Simulation summary

InMoSc₂C (P4/mmm) by r2SCAN => unscreened plasma frequency 2.95 eV, rms band velocity at the Fermi level 3.41 ×10⁵ m/s, ρ0λ product 22.2 ×10⁻¹⁶ Ω m², plasma frequency along the direction where it is lowest 2.35 eV, largest principal value of ωp 3.89 eV, resistivity scaling figure of merit ρλ for the best axis 13.8 ×10⁻¹⁶ Ω m²
AlAg₅ (P6̄2m) by r2SCAN => unscreened plasma frequency 7.67 eV, rms band velocity at the Fermi level 12.9 ×10⁵ m/s, ρ0λ product 10.9 ×10⁻¹⁶ Ω m², plasma frequency along the direction where it is lowest 7.20 eV, largest principal value of ωp 8.53 eV, resistivity scaling figure of merit ρλ for the best axis 9.10 ×10⁻¹⁶ Ω m²